Computed values

- interstitial O2 molecule in 5:1:6 amorphous In-Ga-Zn oxide (ratio In:Ga:Zn), charge state 0, triplet O2, neither O atom bonded to a metal: r2SCAN (remark: a learned potential made the glass) O-O bond length 1.214 Å, highest harmonic wavenumber of the defect's atoms, with the host held 1507 cm-1, mean Bader charge of that O -0.08 e
- Zn and Ti co-doped wurtzite GaN (8.33% and 8.33% of cation sites, respectively), (0001)-oriented film at -2% biaxial strain, single Ga40Zn4Ti4N48 special quasirandom structure, monodomain: PBEsol (remark: the same calculation in r2SCAN+rVV10 missed its lab check) piezoelectric constant d33,f of a clamped film (along its normal) 1.49 pm/V
- gas-phase reaction AlMe2Cl(OH2) → AlMe2Cl + H2O: ωB97M-V//PBE0-D3(BJ) (remark: this method missed its lab check) bond dissociation enthalpy at 298 K 81.1 kJ/mol, Gibbs energy of reaction at 298 K and 1 bar 40 kJ/mol, Gibbs energy of reaction at 500 K and 1 bar 14 kJ/mol, Gibbs energy of reaction at 700 K and 1 bar -12 kJ/mol
- intralayer interstitial Se_i in free-standing Janus 2H MoSSe monolayer: dielectric-dependent range-separated hybrid r2SCAN (remark: the same atoms are lower as another defect; such values missed their lab check) transition level above valence band (+2/+1) 0.27 eV, transition level below conduction band (+2/+1) 2.33 eV, transition level relative to the vacuum level (+2/+1) -6.07 eV, transition level above valence band (+1/0) 0.81 eV, transition level below conduction band (+1/0) 1.79 eV, transition level relative to the vacuum level (+1/0) -5.53 eV
- OH-terminated amorphous HfO2 (6.7 OH nm⁻²), reaction O-H* + HfCp2Me2 → O-Hf(C5H5)Me2* + CpH (HfCp2Me2 = bis(cyclopentadienyl)dimethylhafnium) at a full inhibitor layer of (dimethylamino)trimethylsilane (bound by SiMe3(NMe2) + H* → SiC3H9* + C2H7N; 2.5 per nm²), less one molecule per cell,, simulation cell cross-section 1.19 nm²: ωB97M-V//r2SCAN+rVV10 (remark: not checked against measurements; from a constrained structure, not a true saddle; one patch of a glass that a learned potential made) transition-state energy (relative to the separated reactants) 1.28 eV, activation barrier (from the adsorbed state) 2.52 eV, shift of the transition-state energy by the inhibitor (inhibited less uninhibited surface, each at its best site) 1.23 eV
- vacuum-separated Hf0.5Zr0.5O2 (100) slab containing 6 cation planes and constructed from the non-centrosymmetric orthorhombic structure (space group Pca2_1), polar axis c, Hf and Zr in alternate planes, 1×2 cell, bare, doped with 1 Ge for Hf per 51 Å² cell, dopants in the middle layers: r2SCAN on r2SCAN+rVV10 geometries (remark: not checked against measurements; includes the doped film's leaving its phase) solution energy (taking up rutile GeO2 and giving off monoclinic HfO2) -0.055 eV per Ge
- a-In–Ga–Zn–O with cation ratio In:Ga:Zn = 1:3:2, O atom (bonded to 2 Ga and 1 Zn; 2.93 Å from the defect) at interstitial H (charge -1; as H on metal; nearest metals Ga at 1.5 Å, Zn at 2.6 Å, Ga at 3.0 Å, Ga at 3.0 Å and Ga at 3.1 Å): r2SCAN (remark: such values missed their lab check; a learned potential made the glass; usually not the lowest form at this charge) quadrupole coupling C_Q of ¹⁷O 4.89 MHz, field-gradient asymmetry η 0.28
- reaction Ru(EtCp)(dmpd)* + H* → Ru(dmpd)* + EtCpH* on Ru(0001) precovered with 10.1 H per nm², 1.59 nm² cell, EtCpH: 1-ethylcyclopentadiene, dmpd: 2,4-dimethylpentadienyl: r2SCAN+rVV10//rev-vdW-DF2 (remark: the same calculation in rev-vdW-DF2 missed its lab check on clean surfaces' barriers; the search may have missed a lower arrangement of the layer; only an estimate, as no saddle converged) activation barrier from the separately adsorbed reactants 1.73 eV
- gas-phase dissociative ionization e⁻ + NbMe2 → NbMe + CH3⁺ + 2 e⁻: r2SCAN-D4//ωB97X-D3(BJ) (remark: not checked against measurements) thermochemical threshold energy at 0 K 12.77 eV
- gaseous MoCl3(OiPr)⁻, quartet, anion of: trichloro(isopropoxo)molybdenum: B2GP-PLYP-D3(BJ)//ωB97X-D3(BJ) (remark: the doublet is spin-contaminated, so the true gap may differ much) electronic energy of the doublet relative to the quartet 0.58 eV
- amorphous SiO2 with 4.1 OH per nm², reaction [C5H13O2Si]* + Ru(tmm)(CO)3 → [C5H13O2Si]Ru(tmm)(CO)2* + CO (Ru(tmm)(CO)3 = tricarbonyl(trimethylenemethane)ruthenium) at a full inhibitor layer of trimethoxy(propyl)silane (bound by Si(nPr)(OMe)3 + H* → SiC5H13O2* + CH4O; 2.8 per nm²), 1.45 nm² cell: optB88-vdW//r2SCAN+rVV10 (remark: not checked against measurements; an unconfirmed saddle; one patch of a glass that a learned potential made; the slab has a lower form) transition-state energy (relative to the separated reactants) 1.03 eV, activation barrier (from the adsorbed state) 1.65 eV
- (11-27) symmetric tilt grain boundary about the [1-100] axis in hcp Zr: r2SCAN (remark: this method missed its lab check; may depend on the cell's size) grain boundary energy 0.7 J/m², excess volume per area 0.05 Å
- single gas-phase pair of neutral Mo and W atoms, lowest-energy state found, with respect to the isolated atoms: scalar-relativistic MP2 (remark: not checked against measurements; lacks spin-orbit coupling, which matters here; far from CCSD(T), as second order isn't enough) interaction energy (1.6 Å apart) -3.052 eV, interaction energy (1.8 Å apart) -11.12 eV
- AlH2F* → AlHF* + H* on Al/Ni-terminated NiAl(110): optB88-vdW//rev-vdW-DF2 (remark: this method puts whole depositions too far uphill) reaction energy (each species adsorbed separately) 0.01 eV
- near-interface N-Ga3 dangling bond for Al2SiO5 on GaN(0001), 1.1 Å into the GaN from interface 2, the N face, (000-1), of GaN against Al2SiO5, total charge 0, reaction: N• + H2 → N-H + H: HISS (remark: one path at one site in one model; the released atom ends up bonded, not free; a doubtful saddle; no saddle lies above both ends; not checked against measurements) energy of the transition state relative to the neutral dangling bond alone and H2 in the gas 0.68 eV
- bare C54-TiSi2(001), N atom (bonded to 2 H and N) of intact adsorbed N2H4, coverage 0.64 per nm²: r2SCAN on r2SCAN+rVV10 geometries (remark: the thin slab distorts; the surface is metastable, as it has a lower form) Bader charge of N (ground state) -0.77 e, Bader charge of N (with the core hole, counting its charge) -0.95 e, adsorbate's gain of Bader electrons with the core hole (which overstates the charge transfer) 0.54